Calculated properties

trigonal WCuAl(0001) surface in No. 151, film 6.4 angstroms in thickness / DFT (LDA) / workfunction 4.63 eV
rhombohedral Ti2Mo5 in No. 166 / DFT (r2SCAN) / lattice parameter a 4.437 Å / cell length c 19.23 Å
tetragonal CrAg8 in No. 139 / DFT (r2SCAN) / lattice parameter a 8.694 Å / cell length c 4.099 Å / ρ_calc 9.807 g/cm³ / average distance from each atom to its closest neighbor 2.886 Å / minimum nearest-neighbour distance 2.881 Å
SbTe in P-3m1 / rev-vdW-DF2 / lattice parameter a 4.342 Å / cell length c 23.76 Å; vs measured: a = 4.26, c = 23.9 Å (BiSe type)
orthorhombic IrAsTe in No. 31 / PET-OMat-S+D3(BJ) (machine-learned potential) / frequency of the lowest Γ-point optical mode (negative values denote imaginary frequencies) 94.31 cm-1
monoclinic Ga5PAs2Sb2 in No. 8 / hybrid DFT (HSE06) / volume per atom 24.6 Å³ per atom
orthorhombic Nd2Ni2Al in No. 71 / DFT-PBEsol / theoretical bandgap 0.00 eV
monoclinic lutetium oxide chloride in No. 12 / r2SCAN+D3(BJ) / volume per atom 18.2 Å³ per atom
trigonal Pt5Cu7 in No. 156, Li_Cu (site 6 of 7), dopant: Li, 4.76% / DFT (r2SCAN) / lattice parameter a 2.689 Å / cell length c 25.52 Å / average bond length at the dopant site (12 nearest neighbors) 2.660 Å / relative variation of the volume per atom -0.087 %
orthorhombic BaAg5Zn2(010) surface in No. 71, film 11.4 angstroms in thickness / r2SCAN+rVV10 / workfunction 3.63 eV
TaRuPtPd in Pmmm, neutral O interstitial, 32-atom cell / DFT (r2SCAN) / electronic DOS in a window of about ±0.4 eV centered on the Fermi energy 0.575 states/eV per atom
orthorhombic MgHgZnS3 in No. 44 / mTASK / effective mass of electrons 0.27 m₀
tetragonal Sc6GaN7 in No. 139, Mg_Sc (site 1 of 3), dopant: Mg, 16.7% / hybrid DFT (HSE06) / theoretical largest Eg near the Fermi energy 0.917 eV / theoretical energy of the lowest unoccupied state relative to the highest occupied state 0.000 eV
Mg4CuGa in I422, Ag substituting for Mg, 1 in 16 / hybrid DFT (HSE06) / electronic DOS in a window of about ±0.4 eV centered on the Fermi energy 0.310 states/eV per atom
monoclinic ZrSn3S4Se4 in No. 8 / hybrid DFT (HSE06) / theoretical largest Eg near the Fermi energy 0.940 eV / theoretical energy of the lowest unoccupied state relative to the highest occupied state 0.940 eV
CuHg2GaSe4 in I-4, Zn substituting for Ga, 1 in 5 / DFT (r2SCAN) / lattice parameter a 5.920 Å / cell length c 11.55 Å / average bond length at the dopant site (4 nearest neighbors) 2.449 Å / relative variation of the volume per atom -0.261 %